[r²SCAN+rVV10] (01-12) face of α-AlF3 after addition of one AlF3 formula unit, ligand transfer F* + Zn(acac)2 → acac* + ZnF(acac), which hands acac to the added Al atom (originally bonded to 5 F), in-plane supercell area: 1.92 nm2: zero-point correction to the adsorption energy before reaction = 0 eV
[DFT (r2SCAN)] ordered Hf0.5Zr0.5O2 (space group #2), palladium substitutional on hafnium (Pd_Hf), ordered alloy (remark: the spin is unsure): local moment on the Pd atom (charge -3, in its PAW sphere) = 0.73 μB
[hybrid DFT (HSE06)] Si (silicon), vacancy–aluminum complex (Vac_Si–Al_Si), ground-state configuration in each charge state (remark: the spin is unsure): relaxation volume (charge -1, Fermi level at the valence band top) = -20.2 Å³, relaxation volume (charge -1, Fermi level at the conduction band bottom) = -17.3 Å³, slope of the formation energy with tensile biaxial strain in the (001) plane (charge -1, Fermi level at the valence band top) = 155 meV/%, slope of the formation energy with tensile strain under uniaxial stress along [110] (charge -1, Fermi level at the valence band top, minimum over orientations) = 12 meV/%, slope of the formation energy with tensile strain under uniaxial stress along [110] (charge -1, Fermi level at the valence band top, maximum over orientations) = 133 meV/%
[transition-state theory on PBEsol with r²SCAN+rVV10's prefactor] a single Co adatom on Ta(110) with Sb in a quarter of its top layer (remark: not checked against measurements; the adatom is metastable, as it's lower once it enters or rearranges the surface; the adatom is partly embedded, or the surface buckles under it; functionals disagree on its spin; the added element's arrangement is assumed; the prefactor is assumed, and may be tenfold off): rate per path of exchange with a surface atom (25 °C) = 3.3e+08 s⁻¹, rate per path of exchange with a surface atom (100 °C) = 2.2e+09 s⁻¹, rate per path of exchange with a surface atom (250 °C) = 2e+10 s⁻¹, rate per path of exchange with a surface atom (400 °C) = 6.7e+10 s⁻¹
[HSE06-D3(BJ)//r²SCAN+rVV10] β-Si3N4(0001) with respective NH2 and NH surface densities of 6.0 and 6.0 nm⁻², reaction N-H* + N-Ti(NMe2)3* → (N)2Ti(NMe2)2* + HNMe2 (later ligand exchange; following N-H* + Ti(NMe2)4 → N-Ti(NMe2)3* + HNMe2; the grafted Ti is bonded to one NH of the surface), computational cell spanning 1.50 nm^2 (remark: not checked against measurements): reaction energy (to the separated products, at the best site found) = 0.49 eV
[B3LYP-D4/C-PCM] second transition state in the aqueous cleavage of the Si-N bond of Si(NHSiH3)2(NH2)-NHSiH3 (a cluster model of silicon nitride) by HO2⁻ (keeping its O-O bond), 3 further explicit waters, etchant at 1 mol/L, associative path; at this point: H transfer: Si-N distance (bond to the leaving group) = 1.976 Å, magnitude of the imaginary frequency = 913 cm-1
[PBEsol on r²SCAN geometries] MoP (molybdenum phosphide) (space group #187), Ni impurity, Δμi ≤ 0 and vacancy E_f ≥ 0 as the only bounds on the rich limits, no limits from other compounds (remark: the same calculation in r2SCAN missed its lab check): equilibrium activation energy of diffusion by Mo vacancies, from its most stable site (Mo-rich) = 6.63 eV, equilibrium activation energy of diffusion by Mo vacancies, from its most stable site (P-rich) = 4.61 eV
[r²SCAN+rVV10] CCTBA adsorbed on bare Al(111), coverage 0.91 per nm², reacted: 2 of its O on 2 Al, 2 of its Co on 1 Al, 2 of its C on 1 Al, rearranged, and in the adsorbate 1 C-C bond formed, and in the surface 6 Al-Al bonds opened (remark: this method missed its lab check; other products may be lower): reactive adsorption energy from the gas (negative if exothermic) = -1.86 eV
[DD-PBE0 on r²SCAN geometries] extra Ir atom in organosilicate glass (SiCOH) with CH2 as a quarter of its bridges, mean over the most stable site of each cell (remark: not checked against measurements; the glass is a bond-switching model; an electronic state is unsure; this method may prefer other sites): transition level above valence band (+3/+2) = 0.40 eV, transition level above valence band (+2/+1) = 1.40 eV
[ωB97M-V/SMD//B3LYP-D4 with no outer waters] [MoO2(C4H4O5)(OH)(H2O)]⁻(aq), distorted octahedral, singlet, ligand bound by 1 alcohol O and 1 carboxyl O, protonated at carboxyl O; ligand, in any protonation state: L-malate: HOMO energy = -9.753 eV, LUMO energy (may be a diffuse state) = 0.434 eV, continuum solvation energy = -309.7 kJ/mol, dipole moment (about the center of mass) = 12.28 D
[DFT-PBEsol] BeTe (beryllium telluride) (space group #216), under [111] uniaxial tensile stress (remark: not checked against measurements): engineering tensile strain at the peak stress = 15 %
[r²SCAN-D4/SMD//B3LYP-D4] aqueous-phase Si-N cleavage by HF + AcOH in Si(NH2)2(OH)-NHSiH3 (SiN cluster model), reactants plus 3 explicit H2O, preformed etchant complex conc. 1 M, associative mechanism (remark: this method missed its lab check; the change with temperature is unreliable; probably overstates the barrier, as another protonated group would leave first; ωB97M-V's Si-N barriers are far below those from measured etch rates): log10 of the Eyring rate per bond in s⁻¹ (80 °C, 1 mol/L of preassociated etchant) = 9.6
[LAK ΔSCF on r²SCAN geometries] amorphous In-Ga-Zn oxide (In:Ga:Zn = 3:1:1), In atom (with a share of the trapped electrons; neighbours O at 2.13, 2.13, 2.28 and 2.31 Å; nearest metal In at 2.91 Å; 1.91 Å from the defect) at an O vacancy with one H 3.4 Å away (charge -1; as H on metal; the missing O was bonded to 2 In, 1 Ga and 1 Zn; the metals nearest to the vacant site are In at 1.9 Å, In at 1.9 Å, In at 2.5 Å, Zn at 2.5 Å and Ga at 3.3 Å) (remark: not checked against measurements; a learned potential made the glass; metals trap two of the electrons, and in HSE06 such forms are almost never as stable as charge +1; without the cell's charged background, about 0.2 eV higher per unit of positive charge): core-level In 3d binding-energy shift (relative to its element's mean in the defect-free film) = -0.25 eV
[LAK on r²SCAN geometries] amorphous In-Ga-Zn oxide (In:Ga:Zn = 2:1:3), In atom (bonded to 6 O; 3.90 Å from the defect) at an O vacancy holding one H (charge -1; as H on metal; the missing O was bonded to 1 Ga and 3 Zn; nearest metals Ga at 1.8 Å, Zn at 1.9 Å, Zn at 2.5 Å, Zn at 2.9 Å and Zn at 3.3 Å) (remark: such values missed their lab check, which had only other elements; a learned potential made the glass; it may ionize in a larger cell; metals trap two of the electrons, and in HSE06 such forms are almost never as stable as charge +1): quadrupole coupling C_Q of ¹¹⁵In = -347 MHz
[r²SCAN+rVV10] GeO2 in non-crystalline form, one HF molecule, at one cell's bottleneck, in a ring of 11 Ge and 11 O atoms, centred 2.02 Å from the nearest atom of the undisturbed glass, closest contact H to O 1.41 Å (remark: not checked against measurements; a learned potential made the glass): barrier to permeation (highest point of the easiest path through the glass, relative to the free gas) = 0.19 eV, barrier to diffusion (highest point of the easiest path through the glass, relative to the lowest site) = 0.83 eV, zero-point correction to the barrier to permeation = 0.07 eV
[hybrid DFT (HSE06)] monoclinic gallium oxide, molybdenum substitutional on gallium (Mo_Ga), Ga site, CN = 6 (O), d_avg = 2.00 Å, M = 1 μB (q = +2), 2 μB (q = +1): mass-weighted displacement ΔQ between the charge states (+2/+1) = 1.79 amu^½ Å, largest displacement of an atom between the charge states (+2/+1) = 0.12 Å